First-principles data

gaseous LaCl2(OSiMe3), name: dichloro(trimethylsiloxo)lanthanum | ωB97M-V//ωB97X-D3(BJ) | La 6s contribution to the orbital occupied by the extra electron at the optimized anion geometry: 45 % | La 5d contribution to the orbital occupied by the extra electron at the optimized anion geometry: 36 % | contribution from outside the free atoms' occupied shells to the extra electron's orbital in the optimised anion: 16 % | RMS radius of the excess-electron orbital in the relaxed anion: 2.5 Å